| Compound | Symmetry | Theory | m*_DOS (electrons) [m_e] | CB effective density of states at 300 K [cm^-3] | Energy separation between the two lowest conduction bands [eV] | Hole mass [m_e] | Valence-band density-of-states effective mass [m_e] | Effective valence band density of states (300 K) [cm^-3] |
|---|---|---|---|---|---|---|---|---|
| KMgH3 | Pm-3m, no. 221 | r2SCAN | 0.37 | 5.7e+18 | 2.99 | 0.76 | 1.8 | 5.9e+19 |
| Tl2CaBr4 | Pbam, no. 55 | r²SCAN+rVV10 | 0.89 | 2.1e+19 | 0.00 | 0.83 | 1.2 | 3.1e+19 |
| KBaScF6 | P-31c | r2SCAN | 0.70 | 1.5e+19 | 0.29 | 14 | 10 | 7.9e+20 |
| KYCuBr5 | C2/c, no. 15 | r²SCAN+rVV10 | 1.0 | 2.5e+19 | 0.26 | 6.7 | 8.2 | 5.9e+20 |